Simulation summary

When the Rh(111)/Pca2_1-Hf0.5Zr0.5O2(111)/Rh(111) junction in short circuit (6 cation planes thick, ordered alloy, fcc Rh strained to fit the film, abrupt single-domain model, polarization counted from cubic fluorite, with 1/2 F added for each outermost cation at its top interface, polarized toward the top interface) is calculated with r2SCAN+rVV10 (remark: not checked against measurements; rough, as the potential in the film isn't linear; the film became distorted at an interface), the shift of the top interface's electron barrier from the stoichiometric interface's is 0.35 eV.

When a ferroelectric Pca2_1 Hf0.5Zr0.5O2(001) film sandwiched between N-terminated TiN(111) electrodes under short-circuit conditions (8-cation-layer single-domain film, chemically ordered alloy, rock-salt TiN electrodes strained to match it, abrupt interfaces, polarization relative to cubic fluorite, H-enriched top interface (1/2 atom added per outermost cation), polarized toward the bottom electrode) is calculated with r2SCAN+rVV10 (remark: not checked against measurements; an electrode reconstructed; an electrode reconstructed in the reference capacitor), the shift of the top interface's electron barrier from the stoichiometric interface's is -0.72 eV.

When a ferroelectric Pca2_1 Hf0.5Zr0.5O2(001) film sandwiched between O-terminated RuO2(100) electrodes under short-circuit conditions (8 cation planes thick, ordered alloy, rutile RuO2 strained to fit the film, abrupt single-domain model, polarization counted from cubic fluorite, with 1 O removed for each outermost cation at its top interface, polarized away from the top interface) is calculated with PBEsol on r2SCAN+rVV10 geometries (remark: not checked against measurements; an electrode reconstructed; sensitive to spin; sensitive to spin in the reference capacitor; the reference film became distorted at an interface), the shift of the top interface's electron barrier from the stoichiometric interface's is -1.32 eV.

We ran RPBE on r2SCAN+rVV10 geometries on a ferroelectric o-phase (Pca21) Hf0.5Zr0.5O2 (001) layer between two grounded W (110) contacts (8-cation-plane ordered film, bcc W strained to the film lattice, abrupt single-domain model, cubic fluorite as the zero of polarization, at the top interface every outermost cation replaced by V and 1/2 O added for each, P directed away from the top interface) (remark: not checked against measurements; sensitive to spin) and found that its shift of the top interface's electron barrier from the stoichiometric interface's is 0.45 eV.

We ran r2SCAN+rVV10 on a wurtzite Al0.67Sc0.33N(0001) thin-film capacitor with its top and bottom Mo(110) electrodes shorted together (8 cation planes thick, ordered alloy with zigzag chains of the rarer cation, bcc Mo strained to fit the film, abrupt single-domain model, with 1/3 H added for each outermost cation at its top interface, polarized away from the top interface) (remark: not checked against measurements) and found that its shift of the top interface's electron barrier from the stoichiometric interface's is 0.03 eV.

We ran LDA on r2SCAN+rVV10 geometries on a shorted capacitor of polar (Pca21) Hf0.5Zr0.5O2 (001) between Ta-ended TaN(111) electrodes (8 cation planes thick, ordered alloy, rock-salt TaN strained to fit the film, abrupt single-domain model, polarization counted from cubic fluorite, with 1/2 F added for each outermost cation at its top interface, polarized away from the top interface) (remark: not checked against measurements; an electrode reconstructed; an electrode reconstructed in the reference capacitor) and found that its shift of the top interface's electron barrier from the stoichiometric interface's is 0.30 eV.

We ran TASK on r2SCAN+rVV10 geometries on a wurtzite Al0.67Sc0.33N(0001) thin-film capacitor with its top and bottom W(110) electrodes shorted together (8 cation planes thick, ordered alloy with zigzag chains of the rarer cation, bcc W strained to fit the film, abrupt single-domain model, with 1/3 N removed for each outermost cation at its top interface, polarized toward the top interface) (remark: not checked against measurements) and found that its shift of the top interface's electron barrier from the stoichiometric interface's is -0.41 eV.

We ran LDA on r2SCAN+rVV10 geometries on a shorted capacitor of polar (Pca21) Hf0.5Zr0.5O2 (111) between Ru(0001) electrodes (6 cation planes thick, ordered alloy, hcp Ru strained to fit the film, single domain, polarization counted from cubic fluorite, with Ga in place of all the outermost cations and 1/2 O removed for each outermost cation at its top interface, polarized toward the top interface) (remark: not checked against measurements; an interface reacted) and found that its shift of the top interface's electron barrier from the stoichiometric interface's is 0.64 eV.

We ran r2SCAN+rVV10 on a short-circuited metal-ferroelectric-metal capacitor with (001)-oriented Pca21 Hf0.5Zr0.5O2 and RuAl(110) electrodes (8 cation planes thick, ordered alloy, CsCl-type RuAl strained to the film, abrupt single-domain model, polarization referenced to cubic fluorite, 1/2 F added per outermost cation at the top interface, P pointing toward the top interface) (remark: not checked against measurements) and found that its shift of the top interface's electron barrier from the stoichiometric interface's is 0.50 eV.

When a ferroelectric o-phase (Pca21) ZrO2 (001) layer between two grounded W (110) contacts (8 cation planes thick, bcc W strained to fit the film, abrupt single-domain model, polarization counted from cubic fluorite, with 1/2 O added for each outermost cation at its top interface, polarized away from the top interface) is calculated with PBEsol on r2SCAN+rVV10 geometries (remark: not checked against measurements), the shift of the top interface's electron barrier from the stoichiometric interface's is -0.07 eV.

We ran RPBE on r2SCAN+rVV10 geometries on a metal-ferroelectric-metal stack of (001)-oriented Pca2_1 Hf0.5Zr0.5O2 and Si-terminated CoSi2(001) at zero bias (8 cation planes thick, ordered alloy, fluorite-type CoSi2 strained to fit the film, abrupt single-domain model, polarization counted from cubic fluorite, with 1/2 O removed for each outermost cation at its top interface, polarized toward the top interface) (remark: not checked against measurements; the electrode is strained by up to 5.1%) and found that its shift of the top interface's electron barrier from the stoichiometric interface's is -0.19 eV.

When a shorted capacitor of wurtzite AlN (0001) between Ru(0001) electrodes (8 cation planes thick, hcp Ru strained to fit the film, abrupt single-domain model, with 2/3 N added for each outermost cation at its top interface, polarized toward the top interface) is calculated with PBEsol on r2SCAN+rVV10 geometries (remark: not checked against measurements; sensitive to the k-mesh in the reference capacitor), the shift of the top interface's electron barrier from the stoichiometric interface's is -0.16 eV.